First-principles data

## diamond (C), pair made of a native C interstitial and Mg on a lattice site (C$_{i}$–Mg$_{C}$), charge -2, C1 but nearly Cs symmetry, local vibrational mode: the 2nd highest of 2 found about its light atoms, mostly of atoms other than the defect's C
HSE06 at r2SCAN's lattice results
remark: the defect has a further local mode, which wasn't calculated
harmonic frequency: 1482 cm^-1

## AsH$_2$⁺ + NiPr$_2$ dissociation channel of isolated AsH$_2$(NiPr$_2$)⁺
ωB97M-V//ωB97X-D3(BJ) results
remark: not checked against measurements; the ion is at best metastable
ΔE$_{diss}$(0 K): 4.13 eV

## CH$_3$F on the Al-terminated (10$\bar{1}$1) surface of Ni$_2$Al$_3$
r2SCAN+rVV10//rev-vdW-DF2 results
remark: the same calculation in rev-vdW-DF2 missed its lab check
E$_{ad}$ (negative = bound): -0.45 eV
E$_{form}$ (ref. CH$_4$(g), HF(g), H$_2$(g)): 0.75 eV

## amorphous HfO2, one triplet O2 molecule, at one cell's bottleneck, in a ring of 4 Hf and 4 O atoms, centred 1.73 Å from the nearest atom of the undisturbed glass, closest contact O to O 2.17 Å
rev-vdW-DF2 on r2SCAN+rVV10 geometries results
remark: not checked against measurements; a learned potential made the glass; bonds of the glass change; the search can miss sites where the gas takes an electron or reacts; for the intact gas, which may also react with the glass; the gas is partly an ion, which semilocal DFT favours; some of the gas's spin passes to the glass; a lower path may be missing; the top is approximate, as no saddle converged
activation energy for permeation, from the gas phase to the top of the easiest path through the glass: 3.19 eV
overall diffusion barrier along the optimal minimum-energy path (MEP) through the glass, referenced to the lowest-energy site: 2.69 eV

## MgO, pair made of a missing Mg atom and a substitutional N impurity at the O site (VMg–NO), charge -1, spin 1, about C2v symmetry, nucleus: O with 6 Mg at 2.10 to 2.11 Å, 5.93 Å from the atom with the most spin, mean of 2 alike
DFT-HSE06 results
smallest-magnitude principal value of the ¹⁷O hyperfine tensor: 0.01 MHz
¹⁷O A-tensor eigenvalue of intermediate magnitude: 0.02 MHz
¹⁷O HFC principal value A$_{ii}$ (greatest in magnitude): -0.60 MHz
core-polarization contribution to the ¹⁷O isotropic hyperfine coupling constant: 0.13 MHz

## F solute diffusion along the fcc-Ir Σ7 (321)/[$\bar{1}$11] symmetric tilt GB
DFT-r2SCAN results
remark: this method missed its lab check
energy penalty for substitutional occupancy by F relative to its most stable state there: 0.00 eV
relative energy of the substitutional F–vacancy pair on Ir sites, referenced to the most stable F state there: 0.42 eV
interstitial fluorine energy relative to the most stable fluorine state there: 1.29 eV

## a free-standing (001) film of 6 cation layers cut from brookite (Pbca) TiO2, indexed on a 9.2 × 5.4 × 5.1 Å cell, with 1 × (O replaced by 2 Cl) on each face per 50 Å² cell
one-shot HSE06 on r2SCAN+rVV10 orbitals and geometries results
remark: not checked against measurements
E$_{surf}$ (mean of both faces, relative to the crystal and free HCl and H2O at 0 K): 0.43 J/m2
energy of the exchange reaction between the bare film and HCl, evolving H$_2$O, per O replaced by 2 Cl (negative if exothermic): -1.593 eV
change in ionization potential relative to the bare film (from the bulk VBM, averaged over both surfaces): 1.06 eV

## gaseous IrO(hfac)(CO)2, hfac: hexafluoroacetylacetonate
PBE0-D3(BJ)//ωB97X-D3(BJ) results
triplet energy relative to the singlet state: 36.5 kJ/mol

## reaction Ru(PhEt)(chd)* → Ru(chd)* + PhEt* on Ru(10-15) precovered with 1.2 PhEt per nm², 1.69 nm² cell, PhEt: ethylbenzene, chd: 1,3-cyclohexadiene
harmonic transition-state theory on rev-vdW-DF2 results
remark: this method missed its lab check on clean surfaces' barriers; the saddle has no imaginary mode on a rigid slab; may be too fast, as any rise to the separated fragments isn't counted
log10 of the reactive uptake coefficient at 300 °C, excluding site blocking by the layer: 0.0

## gaseous Nb(tBu)F4, name: (tert-butyl)tetrafluoroniobium
PBE0-D3(BJ)//ωB97X-D3(BJ) results
remark: not checked against measurements; the ion is at best metastable
adiabatic ionization energy: 8.55 eV

## sandwich of non-crystalline SiO$_2$ between tungsten (110) slabs enriched in oxygen by 1.8 atoms per nm², Si atom (bonded to 3 O at 1.65 to 1.70 Å and 2 W at 2.61 to 3.08 Å; 1.1 Å from the defect's centre; 2.4 Å into the amorphous SiO2 from the electrode's outer plane) at an O vacancy (1.7 Å into the amorphous SiO2 from the electrode's outer plane) in a stack
LAK ΔSCF on r2SCAN geometries results
remark: atoms' shifts narrowly missed their lab check; one small model of the interface; the stack has a lower, rebuilt form; the frozen core made Si's shifts 12% too large in test molecules
ΔBE (Si 2p, same atom, with defect minus without): -1.35 eV

## Ta(CH$_3$O)$_2$F$_3$ + CH$_3$OH → Ta(CH$_3$O)$_3$F$_2$ + HF (gas-phase protonolysis)
PW6B95-D3(BJ)//ωB97X-D3(BJ) results
remark: the same calculation in ωB97M-V missed its lab check on transition metals' reaction enthalpies
reaction enthalpy ΔH$_r$ (298 K): 24.1 kJ/mol

## monoclinic ZrO$_2$, pair made of a substitutional Ta impurity at the Zr site and a substitutional Ca impurity at the Zr site (TaZr–CaZr), charge -2, spin 1/2, about C1 symmetry, nucleus: Zr with 7 O at 1.98 to 2.34 Å, 3.9 Å from the atom with the most spin
r2SCAN on HSE06 geometries results
remark: hardly checked against measurements for such a metal; the isotropic part lacks core polarization; in a test radical the isotropic part was over 25% off the all-electron value
⁹¹Zr anisotropic hyperfine coupling constant b (A∥ = a + 2b): 1.50 MHz

## hydrogen-passivated (2×1) reconstruction of the germanium (001) surface, outside the reaction site, reaction SiH2Cl2(g) → SiH2Cl* + Cl* (dissociative adsorption; SiH2Cl goes to the Ge atom and Cl to the Ga atom) at the two atoms of one dimer (bare Ge and bare Ga), slab model with a 2.56 nm² lateral cell
r2SCAN+rVV10 results
length of the newly formed Si-Ge bond in the product: 2.38 angstrom
length of the newly formed Cl-Ga bond in the product: 2.19 angstrom

## In-Ga-O in the amorphous phase (In:Ga at. ratio 1:2), O atom (bonded to 2 In and 1 Ga at 1.84 to 2.30 Å), pristine, quenched model 4
DFT-r2SCAN results
remark: such values missed their lab check; a learned potential made the glass
oxygen-17 quadrupolar coupling C_Q: -3.95 MHz
quadrupole asymmetry parameter η: 0.84

## cubic GaAl$_3$P$_4$ [P$\bar{4}$3m], interstitial B (B$_{i}$), alloy with an ordered atomic arrangement
r2SCAN with HSE06 band edges results
remark: a lower state may be missing; a charge may not be stable
ZPL position for hole capture by a center of charge 0: 1.69 eV
relaxation energy E$_{rel}$ (hole capture, initial charge 0): 0.23 eV
mean phonon energy ħω for hole capture at q = 0: 43 meV
lower limit on the Huang–Rhys factor for hole capture by a center of charge 0: 5.2
classical hole capture barrier from the configuration coordinate diagram (initial charge 0): 2.37 eV
300 K emission peak width (FWHM) for capture of a VBM hole by the 0 charge state: 0.28 eV

## In-Zn-O in the amorphous phase (In:Zn at. ratio 1:5), Zn atom (bonded to 4 O; 3.67 Å from the defect) at an O vacancy (charge +2; the missing O was bonded to 4 Zn; nearest metals Zn at 1.9 Å, Zn at 2.2 Å, Zn at 2.5 Å, Zn at 2.5 Å and Zn at 3.3 Å)
DFT-r2SCAN results
remark: such values missed their lab check; a learned potential made the glass; the sign means little, as η is near 1
⁶⁷Zn NQCC (C_Q): 17.6 MHz
quadrupole asymmetry parameter η: 0.94

## α-quartz SiO2(0001) with 9.7 F per nm², etch step (*O)2SiF2 + HF(g) + NH3(g) → (*O)SiF3 + *OH + NH3(g) (HF breaking the Si-O back bond, with NH3 as the proton's relay), 1.44 nm² cell
r2SCAN+rVV10 results
remark: this method missed its lab check on barriers; a barrierless path may exist; a higher saddle may lie on the way; the saddle covers only a later part of the step; the saddle covers only part of the step
E(TS) − E(adsorbed products): 0.08 eV

## zircon (ZrSiO$_4$), pair made of interstitial H and interstitial H (H$_{i}$–H$_{i}$), charge -1, spin 1/2, about C1 symmetry, nucleus: O with 1 Si at 1.61 Å and 2 Zr at 2.18 to 2.19 Å, 2.19 Å from the atom with the most spin
r2SCAN on HSE06 geometries results
remark: this charge is never the stable one; in a test radical the isotropic part was over 25% off the all-electron value
¹⁷O Fermi contact term: 1.03 MHz
¹⁷O anisotropic hfi parameter (A∥ − a)/2: -1.13 MHz

## reaction Cu(P(CH3)3)(acac)* → Cu(CH3C(O)CHC(CH2)O)(P(CH3)3)* + H* on Cu(111), acac: acetylacetonate
harmonic transition-state theory on rev-vdW-DF2 results
remark: this method missed its lab check on barriers
log₁₀ of the forward rate constant k$_f$ (s⁻¹) at 200 °C: 2.5
log₁₀ of the forward rate constant k$_f$ (s⁻¹) at 300 °C: 4.2
log₁₀ of the forward rate constant k$_f$ (s⁻¹) at 400 °C: 5.4
log10 of the backward rate constant in site⁻¹ s⁻¹ at 300 °C and unit coverages: 7.0
log₁₀ of the surface reaction probability per collision from the gas phase at 300 °C: 0.0

## Hf segregant at the Al-terminated Cu(111)/α-Al$_2$O$_3$(0001) coincidence interface, one solute atom per 0.72 nm², with Al$_2$O$_3$ strained -4.2% and -4.2% to fit a 13:4 surface-cell match at 13.9° rotation
RPBE results
remark: the same calculation in r2SCAN missed its lab check; an idealized interface, with no sites tried inside the Al2O3; the cell's two interfaces act on each other across the thin layer; the fracture surfaces are metastable
Δ(2γ_int) per solute atom in the Rice-Wang model, solute on the Cu fracture surface (negative = embrittling): 1.52 eV

## tetragonal WSi$_2$ [I4/mmm], vacancy-assisted Re migration, on the W sublattice, in a pair with one W vacancy
DFT-r2SCAN results
remark: not checked against measurements; may not be converged with the cell's size; a structure wasn't relaxed in its final electronic state
solute–vacancy binding enthalpy at 0 K (positive when the pair is bound): 0.12 eV

## Si$_{0.5}$Ge$_{0.5}$(100) (2×1), H-capped on every dimer atom, with 13.1 nm⁻² of extra O added, recoil ejection of Si(OH)2 from the surface, T = 0 K, supercell area 1.22 nm², outward normal recoil of the whole Si(OH)$_2$ species, with its Si atom 1.80 Å deeper than the topmost atom and 2 Si–O bonds to the surface
r2SCAN+rVV10 on r2SCAN geometries results
remark: not checked against measurements
energy to remove a neutral Si(OH)$_2$ fragment to infinity without any relaxation: 9.96 eV

## Na/B co-doped rocksalt ZnO with 4.17% Na and 4.17% B on the cation sites, stress-free, Zn$_{44}$Na$_2$B$_2$O$_{48}$ SQS supercell, one configuration
DFT (LDA) results
remark: not checked against measurements
lattice parameter a: 4.228 angstrom

## In-Zn-O in the amorphous phase (In:Zn at. ratio 5:1), O atom (bonded to 3 In and 1 Zn; 3.06 Å from the defect) at an O vacancy (charge 0; the missing O was bonded to 2 In and 1 Zn; nearest metals In at 1.2 Å, In at 2.1 Å, Zn at 2.2 Å, Zn at 3.1 Å and In at 3.4 Å)
DFT-r2SCAN results
remark: such values missed their lab check; a learned potential made the glass
oxygen-17 quadrupolar coupling C_Q: -1.53 MHz
quadrupole asymmetry parameter η: 0.74

## gaseous TeMeBr, name: bromo(methyl)tellurium
binary-encounter-Bethe (BEB) theory on G0W0 levels//ωB97X-D3(BJ) results
remark: not checked against measurements
electron collisional ionisation rate coefficient in a Maxwellian plasma with kT_e = 2 eV: 8.8e-16 m³/s
electron collisional ionisation rate coefficient in a Maxwellian plasma with kT_e = 3 eV: 5.4e-15 m³/s
electron collisional ionisation rate coefficient in a Maxwellian plasma with kT_e = 5 eV: 2.8e-14 m³/s
electron collisional ionisation rate coefficient in a Maxwellian plasma with kT_e = 10 eV: 1.2e-13 m³/s

## In-Zn-O in the amorphous phase (In:Zn at. ratio 1:2), O atom (neighbours Zn at 1.96 Å (which has 4 O), Zn at 1.99 Å (4 O), In at 2.20 Å (5 O), In at 2.26 Å (6 O)), pristine structure from quench run 2, 1 eV line broadening, absolute energy scale set by the measured peak of ZnO
LAK with a full core hole on r2SCAN geometries results
remark: such values missed their lab check; a learned potential made the glass
leading-edge position of the O K-edge XAS at σ$_{abs}$ = 0.25 Mb: 531.64 eV
O K-edge absorption centroid position in the 528–548 eV window: 538.23 eV
energy of the 1st of 3 peaks in the oxygen K-edge X-ray absorption spectrum: 533.4 eV
E$_{peak}$ (O K-edge XAS, 2nd of 3 peaks): 540.8 eV
O K-edge photoabsorption peak location (no. 3 of 3): 543.7 eV

## cubic GaSb [F$\bar{4}$3m], germanium on the antimony sublattice at the Sb-core 90° Shockley partial dislocation, Burgers vector 1/6⟨112⟩, line along ⟨110⟩, glide plane (111), core structure: glide set, with the double-period reconstruction, one defect per 17.3 Å of line
DFT-r2SCAN results
remark: this method missed its lab check in Si; includes the potential of a charged line, which depends on the cell
defect–dislocation binding energy for q = -1, positive for attraction: 0.41 eV

## 4H-SiC, substitutional Se impurity at the C site (SeC), 4H polytype, charge +1, spin 1/2, on the hexagonal site of C, about Cs symmetry, nucleus: Se with 4 Si at 2.24 to 2.35 Å, part of the defect, 2.35 Å from the atom with the most spin
PBEsol on HSE06 geometries results
net spin within the atom's Voronoi cell: 0.021 electrons

## Al(CH3)3 adsorbed on Rh(100)
rev-vdW-DF2 results
remark: this method missed its lab check on binding energies
harmonic-oscillator adsorption free energy at 10 Pa, 200 °C: -0.85 eV
harmonic-oscillator adsorption free energy at 10 Pa, 300 °C: -0.55 eV
harmonic-oscillator adsorption free energy at 10 Pa, 400 °C: -0.25 eV

## wurtzite ZnO [P63mc], N on O's site next to interstitial H, net spin 1 μB at charge +1 and 0 μB at charge 0, in a metastable form at charge 0
DFT-HSE06 results
remark: one vibration describes it poorly; from an extrapolated curve; such values missed their lab check
mean number of phonons emitted (Huang–Rhys factor) on relaxing in charge state +1 from the charge 0 geometry: 17

## GaN, pair made of a substitutional Ca impurity at the Ga site and a substitutional Be impurity at the Ga site (CaGa–BeGa), charge -1, spin 1/2, about C1 symmetry, nucleus: Ga with 4 N at 1.94 to 1.96 Å, 3.25 Å from the atom with the most spin
r2SCAN on HSE06 geometries results
⁶⁹Ga quadrupole coupling constant: -8.44 MHz
net spin within the atom's Voronoi cell: -0.003 electrons